First-principles data

Sr-doped antipolar orthorhombic Pbca ZrO2 with 6.25% Sr on the cation sites and 3.12% charge-compensating O vacancies on the O sites, clamped to the polar phase's (001) plane at 0% biaxial strain, in its own lowest orientation, one quasi-random Zr30Sr2O62 cell
functional: r2SCAN meta-GGA
remark: not checked against measurements
pseudocubic lattice parameter, shortest axis: 5.079 angstrom
intermediate pseudocubic lattice constant: 5.162 angstrom
long-axis lattice parameter of the pseudocubic cell: 5.310 angstrom

HfO2 in the tetragonal P42/nmc structure with Ba replacing 6.25% of the cations, charge-balanced by vacancies on 3.12% of the O sites, clamped to the polar phase's (111) plane at +2% biaxial strain, in its own lowest orientation, one quasi-random Hf30Ba2O62 cell
functional: DFT-LDA
remark: not checked against measurements; the tetragonal cell is distorted, and is tetragonal only on average
pseudocubic lattice parameter, shortest axis: 5.080 angstrom
intermediate pseudocubic lattice constant: 5.090 angstrom
long-axis lattice parameter of the pseudocubic cell: 5.208 angstrom

Sn-substituted Pbca ZrO2 (antipolar orthorhombic), Sn/(all cations) = 6.25%, clamped to the polar phase's (111) plane at -2% biaxial strain, in its own lowest orientation, one quasi-random Zr30Sn2O64 cell
functional: DFT-LDA
remark: not checked against measurements
pseudocubic lattice parameter, shortest axis: 4.957 angstrom
intermediate pseudocubic lattice constant: 4.997 angstrom
long-axis lattice parameter of the pseudocubic cell: 5.172 angstrom

(Y, P) co-doped monoclinic HfO2 (P21/c) with 3.12% Y and 3.12% P on the cation sites, stress-free, one quasi-random Hf30YPO64 cell
functional: DFT (PBEsol)
remark: not checked against measurements
pseudocubic lattice parameter, shortest axis: 5.114 angstrom
intermediate pseudocubic lattice constant: 5.170 angstrom
long-axis lattice parameter of the pseudocubic cell: 5.324 angstrom

polar orthorhombic (Pca21) HfO2 with Ce on 12.5% of the cation sites, clamped to the polar phase's (111) plane at 0% biaxial strain, in its own lowest orientation, one quasi-random Hf28Ce4O64 cell
functional: DFT (PBEsol)
remark: not checked against measurements
pseudocubic lattice parameter, shortest axis: 5.076 angstrom
intermediate pseudocubic lattice constant: 5.108 angstrom
long-axis lattice parameter of the pseudocubic cell: 5.262 angstrom

polar Pca2₁ phase of Hf0.5Zr0.5O2 with 6.25 cat.% Mg and compensating vacancies on 3.12% of O sites, clamped to the polar phase's (001) plane at 0% biaxial strain, in its own lowest orientation, one quasi-random Hf15Zr15Mg2O62 cell
functional: r2SCAN+rVV10
remark: not checked against measurements
pseudocubic lattice parameter, shortest axis: 5.045 angstrom
intermediate pseudocubic lattice constant: 5.078 angstrom
long-axis lattice parameter of the pseudocubic cell: 5.220 angstrom

Sc-doped antipolar orthorhombic Pbca Hf0.5Zr0.5O2 with 12.5% Sc on the cation sites and 3.12% charge-compensating O vacancies on the O sites, clamped to the polar phase's (111) plane at -2% biaxial strain, in its own lowest orientation, one quasi-random Hf14Zr14Sc4O62 cell
functional: r2SCAN meta-GGA
remark: not checked against measurements
pseudocubic lattice parameter, shortest axis: 4.994 angstrom
intermediate pseudocubic lattice constant: 5.069 angstrom
long-axis lattice parameter of the pseudocubic cell: 5.189 angstrom

antipolar orthorhombic (Pbca) Hf0.5Zr0.5O2 with Ti on 12.5% of the cation sites, clamped to the polar phase's (001) plane at 0% biaxial strain, in its own lowest orientation, one quasi-random Hf14Zr14Ti4O64 cell
functional: DFT (PBEsol)
remark: not checked against measurements
pseudocubic lattice parameter, shortest axis: 4.966 angstrom
intermediate pseudocubic lattice constant: 4.992 angstrom
long-axis lattice parameter of the pseudocubic cell: 5.225 angstrom